Computed values

At the derived from a calculation of effective masses (r2SCAN on HSE06+D3's structure, without spin-orbit coupling) level, Cu3Sn4Se2I7 (P3m1) shows a mean hole mass within the layers in r2SCAN of 0.21 mₑ.
At the DFT-r2SCAN level, DyRh2Sn (Fm-3m) shows a formation energy of -0.84 eV/atom.